compound; space group; method; result
Mg5CuAu6; Immm; r²SCAN; "mean net atomic charge of Mg from Bader analysis 1.62 e; mean net atomic charge of Cu from Bader analysis 0.28 e; mean net atomic charge of Au from Bader analysis -1.40 e"
orthorhombic Y2AuGa3; Fmmm, #69; r²SCAN; "CIELAB lightness L* 75; colour parameter a* 5; CIELAB yellow-blue coordinate b* 4; C* (CIELAB color) 7"